Computed values

Q: What does PBE0-D3(BJ)//ωB97X-D3(BJ) give for the gas-phase bond fission of SiH<sub>3</sub>Cl yielding SiH<sub>3</sub> + Cl (remark: not checked against measurements)?
A: The bond dissociation energy at 0 K is 4.54 eV.

Q: What does r2SCAN-D4//ωB97X-D3(BJ) give for the gas-phase bond fission of GeClI yielding GeI + Cl (remark: not checked against measurements)?
A: The bond dissociation energy at 0 K is 3.98 eV.

Task: estimate the B2GP-PLYP-D3(BJ)//ωB97X-D3(BJ) result for the gas-phase dissociation Sb(SiMe3)2 → Sb(SiMe3) + SiMe3 (remark: not checked against measurements).
Answer: bond dissociation energy at 0 K 2.54 eV

Task: estimate the ωB97M-V//ωB97X-D3(BJ) result for the gas-phase dissociation AlCl2(NHtBu) → AlCl(NHtBu) + Cl (remark: not checked against measurements).
Answer: bond dissociation energy at 0 K 5.17 eV

Task: estimate the CCSD(T)//ωB97X-D3(BJ) result for the gas-phase dissociation LaCp → La + Cp (remark: not checked against measurements; a ground state's spin is unsure; spin-contaminated; an atom's spin-orbit lowering may be too small).
Answer: bond dissociation energy at 0 K 4.10 eV

Task: estimate the B2GP-PLYP-D3(BJ)//ωB97X-D3(BJ) result for the gas-phase dissociation GeClBr3 → GeClBr2 + Br (remark: not checked against measurements).
Answer: bond dissociation energy at 0 K 3.11 eV

Task: estimate the CCSD(T)//ωB97X-D3(BJ) result for the gas-phase bond fission of PbOF yielding PbO + F (remark: not checked against measurements).
Answer: bond dissociation energy at 0 K 2.59 eV

Q: What does ωB97M-V//ωB97X-D3(BJ) give for the gas-phase dissociation Si(CF3)Cl → Si(CF3) + Cl (remark: not checked against measurements)?
A: The bond dissociation energy at 0 K is 4.58 eV.